Calculated properties

| formula | space group | functional | remark | theoretical band gap E_g [eV] |
|---|---|---|---|---|
| C₁₉H₁₃N₅O₂ | Cc, no. 9 | HSE06 | - | 4.54 |
| Rb₂HoYS₄ | P2/m, no. 10 | HSE06 | 4f levels left out | 3.23 |